Relaxed structures from a DFT study of the reaction AsH* → As* + H* (decomposition of an adsorbed fragment; the group's H moves to a surface Si atom that is two bonds from its site) bridging the two atoms of one dimer (Si and Si) on otherwise clean Si(001)-2×1

They can include metastable forms and reference structures, such as a clean host or a free molecule. Learned potentials proposed many of the starting structures, and made any amorphous part.

A slab (AsH33Si112), relaxed in r2SCAN+rVV10 with the first 64 atoms held:
146
Lattice="15.3748 0 0 0 15.3748 0 0 0 25" pbc="T T F"
H 1.922 0.789 6
H 5.766 0.789 6
H 9.609 0.789 6
H 13.453 0.789 6
H 1.922 3.055 6
H 5.766 3.055 6
H 9.609 3.055 6
H 13.453 3.055 6
H 1.922 4.633 6
H 5.766 4.633 6
H 9.609 4.633 6
H 13.453 4.633 6
H 1.922 6.899 6
H 5.766 6.899 6
H 9.609 6.899 6
H 13.453 6.899 6
H 1.922 8.476 6
H 5.766 8.476 6
H 9.609 8.476 6
H 13.453 8.476 6
H 1.922 10.742 6
H 5.766 10.742 6
H 9.609 10.742 6
H 13.453 10.742 6
H 1.922 12.32 6
H 5.766 12.32 6
H 9.609 12.32 6
H 13.453 12.32 6
H 1.922 14.586 6
H 5.766 14.586 6
H 9.609 14.586 6
H 13.453 14.586 6
Si 1.922 1.922 6.968
Si 5.766 1.922 6.968
Si 9.609 1.922 6.968
Si 13.453 1.922 6.968
Si 1.922 5.766 6.968
Si 5.766 5.766 6.968
Si 9.609 5.766 6.968
Si 13.453 5.766 6.968
Si 1.922 9.609 6.968
Si 5.766 9.609 6.968
Si 9.609 9.609 6.968
Si 13.453 9.609 6.968
Si 1.922 13.453 6.968
Si 5.766 13.453 6.968
Si 9.609 13.453 6.968
Si 13.453 13.453 6.968
Si 0 1.922 8.327
Si 3.844 1.922 8.327
Si 7.687 1.922 8.327
Si 11.531 1.922 8.327
Si 0 5.766 8.327
Si 3.844 5.766 8.327
Si 7.687 5.766 8.327
Si 11.531 5.766 8.327
Si 0 9.609 8.327
Si 3.844 9.609 8.327
Si 7.687 9.609 8.327
Si 11.531 9.609 8.327
Si 0 13.453 8.327
Si 3.844 13.453 8.327
Si 7.687 13.453 8.327
Si 11.531 13.453 8.327
Si 7.652 -0.001 9.695
Si 11.565 0.001 9.682
Si 15.325 0 9.676
Si 3.891 3.843 9.671
Si 7.658 3.844 9.676
Si 11.578 3.842 9.686
Si 15.347 3.841 9.687
Si 3.877 7.689 9.692
Si 7.649 7.688 9.696
Si 11.552 7.685 9.686
Si 15.325 7.688 9.675
Si 3.892 11.531 9.675
Si 7.648 11.532 9.674
Si 11.571 11.534 9.688
Si 15.346 11.533 9.689
Si 3.874 15.372 9.69
Si 1.901 -0.001 10.94
Si 1.944 3.843 10.938
Si 9.613 3.849 10.939
Si 1.901 7.688 10.938
Si 1.944 11.531 10.941
Si 9.6 11.537 10.936
Si 9.618 0.006 10.963
Si 9.606 7.682 10.974
Si 13.446 0.001 11.131
Si 5.772 3.84 11.116
Si 13.466 3.833 11.145
Si 13.441 7.686 11.123
Si 5.771 11.529 11.128
Si 13.46 11.541 11.143
Si 5.759 15.364 11.147
Si 5.759 7.693 11.155
Si 1.922 1.922 12.266
Si 9.638 1.94 12.271
Si 1.922 5.765 12.263
Si 9.604 5.751 12.289
Si 1.925 9.608 12.267
Si 9.579 9.625 12.269
Si 9.603 13.45 12.281
Si 1.922 13.453 12.268
Si 5.75 1.924 12.528
Si 5.75 5.748 12.533
Si 13.471 5.767 12.532
Si 13.474 9.608 12.53
Si 13.45 1.908 12.556
Si 5.773 9.627 12.559
Si 5.767 13.437 12.553
Si 13.452 13.463 12.553
Si 0.107 1.808 13.801
Si 11.419 1.852 13.806
Si 3.736 2.032 13.8
Si 7.785 1.954 13.755
Si 3.735 5.654 13.797
Si 7.777 5.718 13.771
Si 11.444 5.735 13.764
Si 0.111 5.874 13.799
Si 0.112 9.496 13.803
Si 11.437 9.618 13.756
Si 3.74 9.721 13.802
Si 7.809 9.723 13.802
Si 3.738 13.338 13.803
Si 7.787 13.324 13.825
Si 0.106 13.564 13.803
Si 11.426 13.569 13.814
Si 0.987 3.84 14.533
Si 2.86 7.688 14.531
Si 0.982 11.531 14.536
Si 8.708 15.337 14.53
Si 2.863 15.372 14.533
Si 10.492 11.58 14.563
Si 10.827 3.814 14.943
Si 8.39 7.701 14.857
Si 10.74 7.681 14.862
Si 8.436 3.832 15.02
Si 10.918 0.016 15.24
Si 0.641 0 15.262
Si 3.211 3.844 15.26
Si 0.635 7.683 15.264
Si 3.204 11.529 15.263
Si 8.277 11.52 15.293
H 7.888 3.802 16.405
As 9.569 7.574 16.905
